First-principles data

compound & space group & theory & result \\
\hline
Br2 Co1 F2 Rb2 & C2/m, No. 12 & r²SCAN+U+rVV10 & depth of the other spin channel's band edge below the valence band maximum 0.18 eV; CBM offset between the two spin channels 1.10 eV \\
Au4 Ga4 Y3 & Immm, No. 71 & r²SCAN & average atomic basin volume of yttrium from Bader analysis 15.6 Å³; average atomic basin volume of gold from Bader analysis 26.4 Å³; average atomic basin volume of gallium from Bader analysis 17.7 Å³ \\
Ag4 Pt1 Sc5 & P4/mmm, No. 123 & r²SCAN & average Sc Bader charge 1.58 e; average Pt Bader charge -1.94 e; average Ag Bader charge -1.49 e \\
Mo1 Nb6 Sn1 & Pm-3, No. 200 & r²SCAN & real permittivity ε′ at 633 nm -7.0; Im(ε) at 633 nm 30 \\
Ir2 Nd5 & C2/c, No. 15 & r²SCAN & average Nd Bader charge 0.99 e; average Ir Bader charge -2.48 e \\
O8 Rb1 Sb1 V2 & Pnma, No. 62 & r²SCAN shifted to the HSE06 gap & refractive index for 589 nm light polarised parallel to the a-axis 1.98; n_b(589 nm) 1.91; index of refraction along c at a wavelength of 589 nm 1.97 \\
Hf1 La3 & I4/mmm, No. 139 & r²SCAN & volume 31.8 Å3/atom \\
Al1 B4 Ti3 & Pmmm, No. 47 & r²SCAN & worst-axis ρ_0λ 25.7 ×10⁻¹⁶ Ω m² \\
monoclinic Cu2SiS3 & Cc, No. 9 & r²SCAN & linear pressure coefficient of E_g 64.8 meV/GPa; calculated hydrostatic deformation potential of the gap (dE_g/dlnV) -5.74 eV; calculated volume deformation potential of the minimum direct band gap -5.74 eV; inverse volume compressibility 88.6 GPa \\
Fe2 Mn1 Na1 O12 P3 & C2/c, No. 15 & r²SCAN+U & E_f -2.33 eV atom⁻¹ \\
Mg1 O10 P2 V2 & C2, No. 5 & r²SCAN+U & number of electrons in occupied 3d states per V atom 3.0; band center ε_3d − E_VBM of occupied V states -3.73 eV; number of electrons in occupied 3p states per P atom 1.0; band center ε_3p − E_VBM of occupied P states -6.70 eV; number of electrons in occupied 2p states per O atom 5.0; band center ε_2p − E_VBM of occupied O states -4.39 eV \\
KBiCl4 & C2/c & r²SCAN+rVV10 & hull distance 54 meV per atom; atomization energy per atom 3.03 eV atom⁻¹; ρ 3.24 g/cm^3; formation energy E_f calculated with spin–orbit coupling (SOC) -1.507 eV atom⁻¹ \\
Ru2 Si1 Zn1 & Cmcm, No. 63 & r²SCAN & Fermi-level density of states 0.82 per eV per atom \\
Ir1 Ni1 Rh1 W1 & I-4m2, No. 119 & r²SCAN & electric field gradient (EFG) V_zz at tungsten nuclei -6.31 ×10²¹ V/m²; asymmetry parameter of the electric field gradient at W 0.00; electric field gradient (EFG) V_zz at nickel nuclei -1.90 ×10²¹ V/m²; asymmetry parameter of the electric field gradient at Ni 0.00; absolute value of the nuclear quadrupole coupling constant of nickel 7.43 MHz; maximum nickel nuclear quadrupole resonance (NQR) frequency 3.72 MHz \\
C26H32CaN2O14P2 & P-1 & r²SCAN+rVV10 & effective hole mass parallel to a 2.4 mₑ \\
Ag2 Ba1 F8 Hf1 & P2/m, No. 10 & r²SCAN + SOC & magnitude of the valence-band spin splitting 0.00 meV; coefficient α of the SOC-induced valence-band spin splitting 0.00 eV Å; spin splitting of the conduction band 0.00 meV; conduction-band spin-splitting constant α 0.00 eV Å \\
Bi2 K3 Te6 Y1 & C2/m, No. 12 & r²SCAN+rVV10 shifted to the HSE06 gap & zero-frequency electronic refractive index 3.01; electronic part of the relative permittivity (ε_el) 9.07; index of refraction at 589 nm 3.74; long-wavelength birefringence 0.352; Δn at 589 nm 0.822; direct absorption onset at α = 1 μm⁻¹ 2.48 eV \\
C19H20O4 & P1 & r²SCAN+rVV10 shifted to the HSE06 gap & zero-frequency electronic refractive index 1.70; electronic part of the relative permittivity (ε_el) 2.89; index of refraction at 589 nm 1.73; long-wavelength birefringence 0.238; Δn at 589 nm 0.261; Abbe number V_d 35 \\
Ca1 In7 Pd2 & I4/mmm, No. 139 & r²SCAN & Fermi-level density of states 0.31 per eV per atom \\
MnSb2O6 & P42/mnm & r²SCAN+U & distance between the nearest antimony and oxygen atoms 1.99 Å; distance between the nearest manganese and oxygen atoms 2.11 Å \\
SrCa14Y & Amm2 & r²SCAN & volume dependence of the magnetic moment, ∂ln m/∂ln V 0.33; inverse volume compressibility 18.4 GPa \\
Ag2 La1 O4 & C2/c, No. 15 & r²SCAN & linear pressure coefficient of E_g -8.5 meV/GPa; calculated hydrostatic deformation potential of the gap (dE_g/dlnV) 1.11 eV; calculated volume deformation potential of the minimum direct band gap 0.34 eV; volume dependence of the magnetic moment, ∂ln m/∂ln V 0.30; inverse volume compressibility 130 GPa \\
Mn1 O6 Sb1 Sn1 & C2/c, No. 15 & r²SCAN+U & electric field gradient (EFG) V_zz at antimony nuclei 8.72 ×10²¹ V/m²; asymmetry parameter of the electric field gradient at Sb 0.31; absolute value of the nuclear quadrupole coupling constant of antimony 114 MHz; maximum antimony nuclear quadrupole resonance (NQR) frequency 33.7 MHz \\
TlHfPS5 & P-1 & r²SCAN+rVV10 & band center ε_3p − E_VBM of occupied S states -2.22 eV \\
Br4 Na6 O1 & R-3c, No. 167 & r²SCAN & distance between the nearest sodium and oxygen atoms 2.26 Å; distance between the nearest sodium and bromine atoms 2.87 Å \\
O5 V1 Y2 & C2/c, No. 15 & r²SCAN+U & average Y Bader charge 2.26 e; average V Bader charge 2.09 e; average O Bader charge -1.32 e \\
Br1 Cl3 Cu3 & P6_3/m, No. 176 & r²SCAN+rVV10 & magnetic moment 0.06 Bohr magnetons per atom \\
K1 Na1 Nb1 O5 Pr1 & P4/nmm, No. 129 & r²SCAN & number of electrons in occupied 3p states per K atom 6.0; band center ε_3p − E_VBM of occupied K states -12.69 eV; number of electrons in occupied 5d states per Pr atom 1.2; band center ε_5d − E_VBM of occupied Pr states -2.54 eV; number of electrons in occupied 4d states per Nb atom 2.6; band center ε_4d − E_VBM of occupied Nb states -3.33 eV \\
Cs2NaVH6 & P-3m1 & r²SCAN & hull distance 55 meV per atom; atomization energy per atom 2.34 eV atom⁻¹; ρ 2.84 g/cm^3 \\
Ca4 Ga5 Sc1 & P4/mmm, No. 123 & r²SCAN & worst-axis ρ_0λ 21.4 ×10⁻¹⁶ Ω m² \\
Au3 Cd5 & I4/mcm, No. 140 & r²SCAN & L* 92; CIELAB a* (+ red, − green) 0.00; CIELAB b* (+ yellow, − blue) 1; CIELAB chroma 1 \\
Ag1 Cl6 Cs1 Mn1 & P312, No. 149 & r²SCAN+U+rVV10 & average Cs Bader charge 0.90 e; average Ag Bader charge 0.94 e; average Mn Bader charge 1.52 e; average Cl Bader charge -0.56 e \\